r2SCAN+rVV10 predicts that GaS on SnSe2 has a binding energy between the layers of 12.5 meV Å⁻², an interlayer spacing of 3.51 Å and an interface dipole (ID) of -0.0368 eV.
r2SCAN+rVV10 predicts that the LaGa2(0001)/Al(111) interface, lattice match 2 has a separation work of 2.13 J/m^2, a minimum interfacial distance of 3.07 Å and a contact potential across the interface of -0.707 eV.
r2SCAN+rVV10 predicts that hexagonal La3MgBi5 in P6_3/mcm has a calculated density of 9.06 g cm⁻³, an energy relative to the most stable decomposition products of 46 meV per atom, a cohesive energy of 3.92 eV/atom and a density of states at the Fermi level of 0.57 per eV per atom.
r2SCAN+rVV10 predicts that the Pt3Ge(101)/HoMg(111) interface has a separation work of 4.75 J/m^2, a minimum interfacial distance of 2.58 Å and a contact potential across the interface of 2.55 eV.
In experiments on Cu on GaSb, the Schottky barrier for electrons is 0.47 eV (300 K, n-type; average where reported values spread). r2SCAN with HSE06 band edges gives Cu on a GaSb(110) substrate (remark: this method failed a lab check: a barrier's change between two contacts on one III–V crystal; this method failed a lab check: a barrier's change between two nitrides or other such compounds on Si or Ge) a φ_Bn of 0.347 eV and a φ_Bp of 0.190 eV.
r2SCAN with HSE06 band edges gives Ta on an AlSb(110) substrate (remark: this method failed a lab check: a barrier's change between two contacts on one III–V crystal; this method failed a lab check: a barrier's change between two nitrides or other such compounds on Si or Ge) a φ_Bn of 0.869 eV and a φ_Bp of 0.702 eV.
r2SCAN+rVV10 predicts that the V2AlC(0001)/AlGa3N4(010) [wurtzite (11-20)] interface has a minimum interfacial distance of 2.17 Å and a dipole-induced potential shift at the interface of 1.44 eV.
r2SCAN+rVV10 with HSE06 band edges gives a KBrO3(11-20)/CaMg2As2(0001) stack a valence band offset E_v(KBrO3) − E_v(CaMg2As2) of -3.82 eV and a conduction band offset E_c(KBrO3) − E_c(CaMg2As2) of -0.880 eV.
r2SCAN+rVV10 predicts that I4/mmm NbPd3(001) on Pm-3m AuZn(100), fit 3 has a separation work of 3.50 J/m^2, a minimum interfacial distance of 2.56 Å and a contact potential across the interface of 0.353 eV.
r2SCAN+rVV10 gives Fm-3m Al(100) on Pmmm KAuO2(010) a minimum interfacial distance of 3.54 Å and a dipole-induced potential shift at the interface of 1.39 eV.
r2SCAN+rVV10 predicts that double-layer NbPdTe5 has a normal traction–separation stiffness of 48.7 GPa/nm, a shear stiffness of 11.1 GPa/nm and a vertical distance between the layers' facing surface atoms of 2.32 Å.
r2SCAN+rVV10 gives the Sn(110)/YGe(010) interface a separation work of 1.65 J/m^2, a minimum interfacial distance of 3.11 Å and a contact potential across the interface of 1.93 eV.
r2SCAN+rVV10 with HSE06 band edges predicts that WC(10-10) on Cu2ZnSnSe4(100) (remark: this method failed a lab check: a barrier's change between two metals on one substrate) has a φ_Bn of 0.150 eV and a φ_Bp of 0.613 eV.
r²SCAN gives orthorhombic Ti2C in Pnma (partner: GaN(10-10), face: (1 0 0)) a W_ad on GaN(10−10) (r2SCAN) of 2.88 J/m^2.
r2SCAN+rVV10 gives the HfSi(001)/tetragonal PbTiO3(100) interface (remark: this method failed a lab check: work of separation) a separation work of 1.90 J/m^2.
r2SCAN+rVV10 with HSE06 band edges gives Co2AlSi2(01-11) on BaO2(001) (remark: this method failed a lab check: a barrier's change between two metals on one substrate) a φ_Bn of 2.92 eV and a φ_Bp of 0.936 eV.